Computed values

Sr₄PtO₆ (R3̄c, rhombohedral) | r²SCAN | a-axis lattice thermal conductivity at 300 K (r2SCAN, phonon BTE) 3.44 W/(m·K) | κ_L along b at 300 K (r2SCAN, phonon BTE) 3.44 W/(m·K) | κ_L along c at 300 K (r2SCAN-BTE) 4.20 W/(m·K) | phonon mean free path at 50% cumulative lattice thermal conductivity at 300 K (BTE, r2SCAN) 22.3 nm | direction-averaged phonon thermal conductivity of the isotopically pure crystal at 300 K from the Boltzmann transport equation with r2SCAN 3.70 W/(m·K) | four-phonon scattering rate of heat-carrying phonons normalized to their total rate at 300 K (Boltzmann equation, r2SCAN functional) 5.3 %
BaSn₂S₅ (Pccn, orthorhombic) | r²SCAN | a-axis lattice thermal conductivity at 300 K (r2SCAN, phonon BTE) 2.04 W/(m·K) | κ_L along b at 300 K (r2SCAN, phonon BTE) 1.23 W/(m·K) | κ_L along c at 300 K (r2SCAN-BTE) 0.59 W/(m·K) | phonon mean free path at 50% cumulative lattice thermal conductivity at 300 K (BTE, r2SCAN) 19.1 nm | direction-averaged phonon thermal conductivity of the isotopically pure crystal at 300 K from the Boltzmann transport equation with r2SCAN 1.30 W/(m·K) | four-phonon scattering rate of heat-carrying phonons normalized to their total rate at 300 K (Boltzmann equation, r2SCAN functional) 8.1 %
AgCuCdSiSe₄ (I4̄, tetragonal) | r²SCAN | a-axis lattice thermal conductivity at 300 K (r2SCAN, phonon BTE) 1.22 W/(m·K) | κ_L along b at 300 K (r2SCAN, phonon BTE) 1.22 W/(m·K) | κ_L along c at 300 K (r2SCAN-BTE) 1.01 W/(m·K) | phonon mean free path at 50% cumulative lattice thermal conductivity at 300 K (BTE, r2SCAN) 45.4 nm | direction-averaged phonon thermal conductivity of the isotopically pure crystal at 300 K from the Boltzmann transport equation with r2SCAN 1.16 W/(m·K) | four-phonon scattering rate of heat-carrying phonons normalized to their total rate at 300 K (Boltzmann equation, r2SCAN functional) 22.0 %
CaBi₂Te₄ (R3̄m, rhombohedral) | r2SCAN+rVV10 | a-axis lattice thermal conductivity at 300 K (r2SCAN, phonon BTE) 2.74 W/(m·K) | κ_L along b at 300 K (r2SCAN, phonon BTE) 2.74 W/(m·K) | κ_L along c at 300 K (r2SCAN-BTE) 0.84 W/(m·K) | phonon mean free path at 50% cumulative lattice thermal conductivity at 300 K (BTE, r2SCAN) 28.2 nm | four-phonon scattering rate of heat-carrying phonons normalized to their total rate at 300 K (Boltzmann equation, r2SCAN functional) 9.1 % | highest principal lattice thermal conductivity (LTC) at 300 K from an r2SCAN phonon BTE calculation 2.74 W/(m·K)
tristrontium tungstate (Sr₃WO₆) (P2₁/c, monoclinic) | r²SCAN | a-axis lattice thermal conductivity at 300 K (r2SCAN, phonon BTE) 1.64 W/(m·K) | κ_L along b at 300 K (r2SCAN, phonon BTE) 1.61 W/(m·K) | κ_L along c at 300 K (r2SCAN-BTE) 1.68 W/(m·K) | phonon mean free path at 50% cumulative lattice thermal conductivity at 300 K (BTE, r2SCAN) 12.7 nm | direction-averaged phonon thermal conductivity of the isotopically pure crystal at 300 K from the Boltzmann transport equation with r2SCAN 1.69 W/(m·K) | four-phonon scattering rate of heat-carrying phonons normalized to their total rate at 300 K (Boltzmann equation, r2SCAN functional) 17.5 %
Sm₂InTe (Cmcm, orthorhombic) | r²SCAN (remark: without scattering by electrons; metallic, and in good metals electrons carry most of the heat; the lattice part leaves out scattering by electrons, so may be too high) | a-axis lattice thermal conductivity at 300 K (r2SCAN, phonon BTE) 7.68 W/(m·K) | κ_L along b at 300 K (r2SCAN, phonon BTE) 3.78 W/(m·K) | κ_L along c at 300 K (r2SCAN-BTE) 8.04 W/(m·K) | direction-averaged phonon thermal conductivity of the isotopically pure crystal at 300 K from the Boltzmann transport equation with r2SCAN 6.71 W/(m·K) | highest principal lattice thermal conductivity (LTC) at 300 K from an r2SCAN phonon BTE calculation 8.04 W/(m·K)
Zn₂Al₂S₅ (P2₁, monoclinic) | r²SCAN | a-axis lattice thermal conductivity at 300 K (r2SCAN, phonon BTE) 8.45 W/(m·K) | κ_L along b at 300 K (r2SCAN, phonon BTE) 10.48 W/(m·K) | κ_L along c at 300 K (r2SCAN-BTE) 7.64 W/(m·K) | phonon mean free path at 50% cumulative lattice thermal conductivity at 300 K (BTE, r2SCAN) 203.2 nm | direction-averaged phonon thermal conductivity of the isotopically pure crystal at 300 K from the Boltzmann transport equation with r2SCAN 8.99 W/(m·K) | four-phonon scattering rate of heat-carrying phonons normalized to their total rate at 300 K (Boltzmann equation, r2SCAN functional) 6.9 %
half-Heusler LiAlSi | r²SCAN | a-axis lattice thermal conductivity at 300 K (r2SCAN, phonon BTE) 4.58 W/(m·K) | κ_L along b at 300 K (r2SCAN, phonon BTE) 4.58 W/(m·K) | κ_L along c at 300 K (r2SCAN-BTE) 4.58 W/(m·K) | phonon mean free path at 50% cumulative lattice thermal conductivity at 300 K (BTE, r2SCAN) 42.0 nm | direction-averaged phonon thermal conductivity of the isotopically pure crystal at 300 K from the Boltzmann transport equation with r2SCAN 4.59 W/(m·K) | four-phonon scattering rate of heat-carrying phonons normalized to their total rate at 300 K (Boltzmann equation, r2SCAN functional) 23.9 %
ordered CaTe₀.₅S₀.₅ (R3m, rhombohedral) | r2SCAN+rVV10 | a-axis lattice thermal conductivity at 300 K (r2SCAN, phonon BTE) 3.69 W/(m·K) | κ_L along b at 300 K (r2SCAN, phonon BTE) 3.69 W/(m·K) | κ_L along c at 300 K (r2SCAN-BTE) 1.25 W/(m·K) | phonon mean free path at 50% cumulative lattice thermal conductivity at 300 K (BTE, r2SCAN) 11.5 nm | direction-averaged phonon thermal conductivity of the isotopically pure crystal at 300 K from the Boltzmann transport equation with r2SCAN 2.90 W/(m·K) | four-phonon scattering rate of heat-carrying phonons normalized to their total rate at 300 K (Boltzmann equation, r2SCAN functional) 12.3 %
wurtz-kesterite Ag₂ZnSiS₄ | r²SCAN | a-axis lattice thermal conductivity at 300 K (r2SCAN, phonon BTE) 0.65 W/(m·K) | κ_L along b at 300 K (r2SCAN, phonon BTE) 0.59 W/(m·K) | κ_L along c at 300 K (r2SCAN-BTE) 0.62 W/(m·K) | phonon mean free path at 50% cumulative lattice thermal conductivity at 300 K (BTE, r2SCAN) 19.0 nm | direction-averaged phonon thermal conductivity of the isotopically pure crystal at 300 K from the Boltzmann transport equation with r2SCAN 0.62 W/(m·K) | four-phonon scattering rate of heat-carrying phonons normalized to their total rate at 300 K (Boltzmann equation, r2SCAN functional) 25.1 %
TiSn9O20 (C2/m) | r²SCAN | a-axis lattice thermal conductivity at 300 K (r2SCAN, phonon BTE) 26.09 W/(m·K) | κ_L along b at 300 K (r2SCAN, phonon BTE) 23.43 W/(m·K) | κ_L along c at 300 K (r2SCAN-BTE) 21.70 W/(m·K) | phonon mean free path at 50% cumulative lattice thermal conductivity at 300 K (BTE, r2SCAN) 73.9 nm | direction-averaged phonon thermal conductivity of the isotopically pure crystal at 300 K from the Boltzmann transport equation with r2SCAN 24.54 W/(m·K) | four-phonon scattering rate of heat-carrying phonons normalized to their total rate at 300 K (Boltzmann equation, r2SCAN functional) 3.6 %
CdZnPb₂As₄ (I4̄, tetragonal) | r2SCAN+rVV10 (remark: without scattering by electrons; metallic, and in good metals electrons carry most of the heat; the lattice part leaves out scattering by electrons, so may be too high) | a-axis lattice thermal conductivity at 300 K (r2SCAN, phonon BTE) 8.14 W/(m·K) | κ_L along b at 300 K (r2SCAN, phonon BTE) 8.14 W/(m·K) | κ_L along c at 300 K (r2SCAN-BTE) 7.39 W/(m·K) | direction-averaged phonon thermal conductivity of the isotopically pure crystal at 300 K from the Boltzmann transport equation with r2SCAN 7.95 W/(m·K) | highest principal lattice thermal conductivity (LTC) at 300 K from an r2SCAN phonon BTE calculation 8.14 W/(m·K)